Simulation summary

[Boltzmann equation in r2SCAN, with Cu's mass set to 254] monoclinic CuPt2S4 [P2/m], temperature: 300, mass of: Cu, mass: 254.0: directionally averaged κL at 300 K from the r2SCAN phonon BTE with one element's mass altered = 4.42 W/m-K, largest principal value of the r2SCAN BTE lattice thermal conductivity tensor at 300 K with the mass of one element artificially altered = 5.36 W/m-K, smallest principal component of the lattice thermal conductivity tensor at 300 K from the Boltzmann transport equation with r²SCAN and a modified mass for one element = 3.75 W/m-K, κL,max/κL,min at 300 K (r²SCAN, BTE, mass of one element modified) = 1.43, direction-averaged κL at 300 K without isotope scattering (r2SCAN phonon BTE, modified atomic mass for one element) = 4.47 W/m-K, average phonon linewidth-to-frequency ratio at 300 K from the r2SCAN Boltzmann transport equation with the mass of one element modified = 1.40 %